First-principles data

* Sc2InAlN4 (Pm), -2% uniaxial strain along [010]: r2SCAN meta-GGA energy relative to the unstrained cell 2.831 meV/atom, uniaxial stress, positive in tension -3.438 GPa
* rhombohedral SrTiF6 (R-3m), -2.25% biaxial strain in the (0001) plane: DFT (PBEsol) energy relative to the unstrained cell 6.086 meV/atom, mean in-plane stress, positive in tension -3.650 GPa
* chalcopyrite CuBS2, +3% biaxial strain in the (110) plane: DFT-LDA energy relative to the unstrained cell 20.14 meV/atom, mean in-plane stress, positive in tension 7.796 GPa
* tetragonal GaBP2 (P-4m2), -1.2% biaxial strain in the (110) plane: PET-OMat-S (machine-learned potential) energy relative to the unstrained cell 3.184 meV/atom, mean in-plane stress, positive in tension -2.597 GPa